Computed values

r²SCAN+rVV10 gives one Kr atom in amorphous Sc2O3 (at one cell's bottleneck, in a ring of 5 Sc and 5 O atoms, centred 1.99 Å from the nearest atom of the undisturbed glass, closest contact Kr to O 2.43 Å, at the transition state) (remark: a learned potential made the glass; bonds of the glass change; a lower path may be missing) a highest harmonic frequency of the guest (host atoms fixed) of 250 cm⁻¹ and a rigid-host harmonic frequency ω of guest mode 2 (in descending order of frequency) of 220 cm⁻¹.

r²SCAN+rVV10 gives one He atom in glassy SiO_x at x = 1.5 (Si44O66 structural model) (at one cell's bottleneck, in a ring of 7 Si and 7 O atoms, centred 2.3 Å from the nearest atom of the undisturbed glass, closest contact He to O 2.42 Å, at the transition state) (remark: the glass is a bond-switching model) a highest harmonic frequency of the guest (host atoms fixed) of 410 cm⁻¹ and a rigid-host harmonic frequency ω of guest mode 2 (in descending order of frequency) of 220 cm⁻¹.

r²SCAN+rVV10 predicts that one N2 molecule in amorphous GeSe2 (at one cell's bottleneck, centred 2.02 Å from the nearest atom of the undisturbed glass, closest contact N to Se 3.01 Å, at the transition state) (remark: a learned potential made the glass) has a highest harmonic frequency of the guest (host atoms fixed) of 2460 cm⁻¹, a rigid-host harmonic frequency ω of guest mode 2 (in descending order of frequency) of 210 cm⁻¹, a 3rd highest guest harmonic frequency in the frozen-host approximation of 140 cm⁻¹, a guest harm. vib. freq. (4th highest, glass fixed) of 120 cm⁻¹ and a guest harm. vib. freq. (5th highest, glass fixed) of 100 cm⁻¹.

r²SCAN+rVV10 gives one Ar atom in non-crystalline As2Se3 (at one cell's bottleneck, in a ring of 6 As and 5 Se atoms, centred 2.1 Å from the nearest atom of the undisturbed glass, closest contact Ar to As 3.09 Å, at the transition state) (remark: a learned potential made the glass; the top is approximate, as no saddle converged) a highest harmonic frequency of the guest (host atoms fixed) of 180 cm⁻¹ and a rigid-host harmonic frequency ω of guest mode 2 (in descending order of frequency) of 160 cm⁻¹.

r²SCAN+rVV10 predicts that one N2 molecule in non-crystalline WO3 (at one cell's bottleneck, centred 3.34 Å from the nearest atom of the undisturbed glass, closest contact N to O 3.12 Å, at the transition state) (remark: a learned potential made the glass; its cells are open ones, with large voids; the gas only turns or shifts at the saddle; the barrier is only a lower bound for its path; a lower path may be missing) has a highest harmonic frequency of the guest (host atoms fixed) of 2500 cm⁻¹, a rigid-host harmonic frequency ω of guest mode 2 (in descending order of frequency) of 70 cm⁻¹, a 3rd highest guest harmonic frequency in the frozen-host approximation of 60 cm⁻¹ and a guest harm. vib. freq. (4th highest, glass fixed) of 40 cm⁻¹.

r²SCAN+rVV10 gives one NO molecule in a-SiBCN containing 8 at.% H (Si28B24N54C8H10 cell) (at one cell's lowest site, centred 2.65 Å from the nearest atom of the undisturbed glass, closest contact O to H 2.35 Å, at rest) (remark: the glass is a bond-switching model; the search can miss sites where the gas takes an electron or reacts; for the intact gas, which may also react with the glass) a highest harmonic frequency of the guest (host atoms fixed) of 1910 cm⁻¹, a rigid-host harmonic frequency ω of guest mode 2 (in descending order of frequency) of 190 cm⁻¹, a 3rd highest guest harmonic frequency in the frozen-host approximation of 100 cm⁻¹, a guest harm. vib. freq. (4th highest, glass fixed) of 80 cm⁻¹, a guest harm. vib. freq. (5th highest, glass fixed) of 70 cm⁻¹ and a guest harm. vib. freq. (6th highest, glass fixed) of 50 cm⁻¹.

r²SCAN+rVV10 gives one He atom in non-crystalline SnO2 (at one cell's lowest site, centred 1.9 Å from the nearest atom of the undisturbed glass, closest contact He to O 2.27 Å, at rest) (remark: a learned potential made the glass) a highest harmonic frequency of the guest (host atoms fixed) of 490 cm⁻¹, a rigid-host harmonic frequency ω of guest mode 2 (in descending order of frequency) of 300 cm⁻¹ and a 3rd highest guest harmonic frequency in the frozen-host approximation of 160 cm⁻¹.